First-principles data

We ran HSE06 on MnTiVSe4 (P1) and found that its lattice constant a is 7.131 Å, its cell length b is 7.330 Å and its c is 7.299 Å.
When S substituting for O in BaRhSbO6 (P312) (16.7% S) is calculated with TPSSh, the computed largest energy gap near the Fermi level is 1.438 eV, the computed E_gap (HOMO-LUMO) is 0.502 eV, the total magnetic moment per cell is 2 μB and the highest spin magnetic moment among all atomic sites is 0.983 μB.
When the (100) surface of Pb2SeTe (I41/amd) (15.7 Å film) is calculated with LDA, the ionization potential is 4.63 eV.
When a platinum-on-gold substitution (Pt_Au) in SrCaAuSi3 (Fmmm) (sublattice concentration 1/4) is calculated with HSE06, the density of states within about 0.4 eV of the Fermi energy is 0.198 states/eV per atom.
When Bi4Sb2SeTe8 (Cm) is calculated with HSE06+D3(BJ), the computed band gap is 0.78 eV.
We ran v2-sregTM on a (100) film of Y8Ti (about 10 Å thick ({110} on the underlying cubic axes)) and found that its density of states within about 0.2 eV of the Fermi energy is 1.710 states/eV per atom.
We ran HSE06 on a neutral In vacancy in ScInAl2N4 (Pmm2) (32-atom cell) (remark: doubtful: the moment doesn't fit the electron count, so bands are partly filled on this k-mesh) and found that its computed largest energy gap near the Fermi level is 1.935 eV, its computed E_gap (HOMO-LUMO) is 0.000 eV, its total magnetic moment per cell is 2.242 μB and its highest spin magnetic moment among all atomic sites is 0.230 μB.
When the (001) surface plane of Y2Al3Si2 (C2/m) (12.9 Å thick) is calculated with PBEsol, the density of states within about 0.2 eV of the Fermi energy is 0.420 states/eV per atom.
When a neutral Sb vacancy (site 1 of 3) in Sr2AgCu3Sb4 (P-4m2) (30-atom cell, from the pure elements) is calculated with PBEsol, the defect formation energy is 0.79 eV.
When the (11-20) surface of Ti4InC2P (P-6m2) (7.8 Å film) is calculated with HSE06 (remark: doubtful: it includes the strain energy of another functional's geometry), the surface formation energy is 2.33 J m⁻².
We ran r2SCAN on ScBi2Se2S2Cl (Cm) (remark: doubtful: it includes the strain energy of another functional's geometry) and found that its mixing energy relative to ScBi2S4Cl and ScBi2Se4Cl in the C2/m structure is 4.043 meV/atom.
We ran r2SCAN on Nb2IrAl3 (P63/mmc) and found that its V/N is 15.4 Å3/atom.